Simulation summary

SiH3N(CH3)2 adsorbed on Ru/Si-terminated CsCl-type RuSi(110) precovered with 12.3 O per nm², 0.97 nm² cell / rev-vdW-DF2 (remark: the surface itself rearranges; the layer rearranges into a lower form than its reference; an adsorbed state may be short-lived; it may split as it lands; the search may have missed a lower arrangement of the layer; may include a further rebuilding of the surface) / longest C-N bond length within the adsorbate 1.45 Å / N-Si bond length within the adsorbate 1.74 Å / longest Si-H bond length within the adsorbate 1.50 Å
Al(CH3CH(CH2)CH3)2(dmap) adsorbed on Al/Cu-terminated θ-CuAl2(101), dmap: 1-dimethylamino-2-propoxide / rev-vdW-DF2 / longest C-N bond length within the adsorbate 1.49 Å
Hf(CH3NCH2)(N(CH3)2)2Cp adsorbed on Si-terminated HfSi(210) (axes b < c < a) / rev-vdW-DF2 / longest C-N bond length within the adsorbate 1.49 Å / longest Hf-C bond length within the adsorbate 2.53 Å / longest C-C bond length within the adsorbate 1.43 Å